Crystal; Symmetry; Functional; Remark; Result
Hf6Hg4Bi2N3; C2/m; r2SCAN; -; volume 18.8 Å³ per atom
Ga2ZrO5; Cmcm; r2SCAN; without LO-TO splitting; highest zone-center phonon frequency 798 cm⁻¹